DFT results

Calculations on C4H10Se [P1] with DD-r2SCANH yield a calculated direct gap E$_g$,dir of 6.589 eV. Calculations on Ba$_3$ZrTi$_2$O$_9$ [Cmmm] (under an applied pressure of 6 GPa) with B3LYP yield a calculated direct gap E$_g$,dir of 4.062 eV. With evGW@r2SCAN, we obtain for AuS$_2$TaO$_7$ [Cmcm] a calculated direct gap E$_g$,dir of 4.095 eV and a median energy of optical excitations of 10.48 eV. With GW (G0W0 from PBE), we obtain for ordered CdS$_{0.5}$Se$_{0.5}$ [P3m1] a calculated direct gap E$_g$,dir of 1.524 eV. Experiment gives ZnS (sphalerite, F-43m) at ambient pressure a band gap of 3.6 eV (at Γ). With HSE06, we obtain for ZnS [P3m1] (under an applied pressure of 6 GPa) a calculated direct gap E$_g$,dir of 3.612 eV. In the lab, Bi2Se3 (tetradymite type, R-3m) shows a band gap of 0.28 eV. Calculations on orthorhombic Bi2Se3 [Pnma] with M06-HF yield a calculated direct gap E$_g$,dir of 5.976 eV. With HSE06@PBE, we obtain for K2PtCl6 [P4/mnc] a calculated direct gap E$_g$,dir of 3.175 eV. Calculations on ordered Ta$_{0.5}$Nb$_{0.5}$N [Imm2] (-2% (001) biaxial strain) with WC yield a calculated direct gap E$_g$,dir of 0.862 eV. With HSE06, we obtain for NaYbF$_3$ [Pm$\bar{3}$m] (remark: 4f levels left out) a calculated direct gap E$_g$,dir of 7.107 eV. With HSE06, we obtain for AlB$_2$N$_3$ [P6$_3$mc] a calculated direct gap E$_g$,dir of 6.645 eV and a median energy of optical excitations of 12.10 eV. Calculations on Sc$_2$GeO$_4$ [Fd$\bar{3}$m] (under an applied pressure of 8 GPa) with HSE06 yield a calculated direct gap E$_g$,dir of 3.433 eV. Calculations on Li$_9$BiSb$_2$ [Immm] (-0.75% (001) biaxial strain) with HSE06 yield a calculated direct gap E$_g$,dir of 1.141 eV, a m$_h$* (harmonic average over directions) of 0.255 mₑ, a ΔE vs. the undeformed cell of 0.578 meV atom⁻¹ and a mean in-plane stress σ$_∥$ (positive = tensile) of -0.711 GPa.